| Formula | System | Functional | Remark | Result |
|---|---|---|---|---|
| Zn on Cu's site in amorphous Cu50Ta50 | mean over sites | DFT-r2SCAN | a learned potential made the glass | Bader charge of Zn -0.40 e; Bader volume of Zn 13.2 Å³; magnetic moment of Zn 0 μB; distance from Zn to its nearest atom 2.40 Å |
| conversion of adsorbed Rh(CH2CHCH2)3 and adsorbed oxygen into adsorbed Rh(CH2CHCH2)2 and adsorbed CH2CH(CH2)O on Rh(100) | - | harmonic transition-state theory on optB88-vdW//rev-vdW-DF2 | the same calculation in rev-vdW-DF2 missed its lab check on barriers; the barrier may be far too high, as the path may not begin at the reactant's lowest pose; the path may not begin at the reactant's pose; DFT didn't follow the whole path | log10 of the backward rate constant in s⁻¹ (300 °C, per site at unit coverages) 3.0 |